DFT results

AlBa3HO4 [Pnma]
functional: r²SCAN
electron m* (∥ a): 1.9 m_e
electron effective mass along the c axis: 2.1 m_e
me* along b: 2.3 m_e

Mo2RuTe4 [P1]
functional: r2SCAN+rVV10
effective mass of electrons at an angle of 13° to [1−11]: 1.2 m_e
effective mass of electrons at an angle of 14° to [10−1]: 1.8 m_e
effective mass of electrons at an angle of 13° to [111]: 3.5 m_e

Pb5AgBr12 [C2/m]
functional: r2SCAN+rVV10
me* along b: 14 m_e
electron m* (∥ a): 26 m_e

C10H9Cl2HgN3 [P-1]
functional: r2SCAN+rVV10
effective mass of electrons at an angle of 14° to [011]: 1.3 m_e
effective mass of electrons at an angle of 7° to [01−1]: 1.5 m_e
me* at 10° from the (100) plane normal: 1.9 m_e

PuK2I4Br2 [C2/m]
functional: r2SCAN+rVV10
effective mass of electrons at an angle of 6° to the crystallographic a axis: 48 m_e

HgLi2GeO4 [I-42m]
functional: r²SCAN
electron eff. mass (ab plane): 0.31 m_e
electron effective mass along the c axis: 0.36 m_e

double perovskite Sr2NiTeO6 [C2/m]
functional: r2SCAN+U
me* along b: 0.38 m_e
electron effective mass at 12° from the c axis: 0.43 m_e
me* at 12° from the (100) plane normal: 0.44 m_e

ErDyO2S [P3m1]
functional: r²SCAN
electron eff. mass (ab plane): 0.61 m_e
electron effective mass along the c axis: 0.82 m_e

TlZr2TaO8 [Cmmm]
functional: r²SCAN
electron m* (∥ a): 0.32 m_e
electron effective mass along the c axis: 0.34 m_e
me* along b: 1.8 m_e

C22H20N2O8 [P-1]
functional: r2SCAN+rVV10
electron effective mass me* (6° off the b-axis): 2.7 m_e
me* at 9° from the (100) plane normal: 6.2 m_e
electron effective mass at 6° from the c axis: 16 m_e

Tl2KRb3H6 [P-3m1]
functional: r²SCAN
electron eff. mass (ab plane): 0.41 m_e
electron effective mass along the c axis: 0.42 m_e

C14H14CdCl2N2O [P-1]
functional: r2SCAN+rVV10
effective mass of electrons at an angle of 24° to [01−1]: 6.9 m_e
effective mass of electrons at an angle of 16° to [111]: 19 m_e
effective mass of electrons at an angle of 20° to the crystallographic a axis: 48 m_e

TbLaS3 [Pnma]
functional: r²SCAN
me* along b: 0.44 m_e
electron effective mass along the c axis: 0.48 m_e
electron m* (∥ a): 0.50 m_e

Zr2AtCl5 [Amm2]
functional: r2SCAN+rVV10
electron effective mass along the c axis: 1.4 m_e
me* along b: 2.2 m_e
electron m* (∥ a): 4.0 m_e

Rb4H3Cl [Cmmm]
functional: r2SCAN+rVV10
electron m* (∥ a): 0.50 m_e
electron effective mass along the c axis: 0.69 m_e
me* along b: 1.8 m_e

K2BiI5O15 [Aem2]
functional: r²SCAN
electron m* (∥ a): 1.4 m_e
electron effective mass along the c axis: 1.6 m_e
me* along b: 4.0 m_e